First-principles data

1. trimanganese silicide (Mn₃Si) (space group P4₂/n), (110) surface, slab: large: r²SCAN C adsorption energy (r2SCAN) 2.12 eV, O adsorption energy (r2SCAN) -0.84 eV, r2SCAN adsorption energy of C relative to that of O 2.97 eV
2. tetragonal chalcocite (cuprous sulfide): r2SCANh theoretical Eg (direct) 1.70 eV, D_calc 6.00 g/cc, ΔE vs. competing phases 10 meV per atom [measured: density 5.93 g/cm³ (tetragonal, quenched high-pressure form, specific gravity); Cu2S (γ (chalcocite), P21/c): smallest direct gap 1.7 eV (film, 300 K, transmission and reflection)]
3. Ba₉Sb₂Te₆ (space group R-3): HSE theoretical E_gap 1.38 eV
4. L21 Co₂NbGa: r²SCAN modulus of rigidity (G) 100 GPa, Young's modulus of elasticity 257 GPa
5. Zn19Hf20N40 (space group Cm), (010) surface: r²SCAN E_surf 1.65 J/m^2
6. Cu₂CdGe₄S₁₀ (space group I-42d): r²SCAN theoretical E_gap 1.52 eV
7. CoNi₅Cu₅ZnH₆(001) surface (space group Pmmm): r²SCAN (remark: on the CoNiH2 side of (001), next to Co and Ni) r²SCAN barrier height Eb for dissociative chemisorption of gaseous H₂ 0.3 eV, r²SCAN transition state energy for dissociative chemisorption of H₂ 0.30 eV, adsorption energy ΔE_ads of H₂ dissociated into neighboring fragments, calculated with r2SCAN -0.07 eV
8. CaAs₂(011) surface (space group P2₁/m): r2SCAN+rVV10 work function φ 4.20 eV
9. Ti₆ReO₁₄ (space group P-42₁m): r²SCAN net spin moment 0.00 Bohr magnetons per atom
10. Pd5Pb2Ge (space group Pbam): r²SCAN D_calc 11.97 g/cc, ΔE vs. competing phases 102 meV per atom, cohesive energy (E_coh) 4.03 eV per atom, electronic density of states at the Fermi level N(EF) 0.45 per eV per atom
11. ZnSn(BO3)2 (space group R-3), (0001) surface: band alignment in G0W0 (on r2SCAN's bands) (remark: about 1.6 eV more on a face of like energy) G0W0 ionization potential 8.43 eV, EA (G0W0, most stable surface) 2.31 eV
12. sodium metagermanate (Na₂GeO₃) (space group Cmc2₁): r²SCAN formation energy per atom -1.95 eV per atom